Calculated properties

| Formula | Symmetry | Method | Remark | top zone-centre optical mode [cm-1] |
|---|---|---|---|---|
| SnAuHf4N2 | P-6m2, #187 | SevenNet-l3i5 (machine-learned potential) | without LO-TO splitting | 438 |
| GaCuPt2 | I4/mmm, #139 | PBEsol | without LO-TO splitting | 216 |
| Cr4AuGaC2 | P-6m2 | PBEsol | without LO-TO splitting | 712 |
| CaFAt | P4/nmm, #129 | rVV10 | without LO-TO splitting | 308 |
| IrCoGe4 | P4/mmm | MACE-MPA-0 (machine-learned potential) | without LO-TO splitting | 204 |
| IrMgRbCl6 | P312, #149 | SevenNet-l3i5 (machine-learned potential) | without LO-TO splitting | 317 |
| Ni4Fe3Mn3 | P4/mmm, #123 | PET-OMat-S (machine-learned potential) | without LO-TO splitting | 273 |
| Mg3SSe2 | Cc, #9 | PBEsol | without LO-TO splitting | 330 |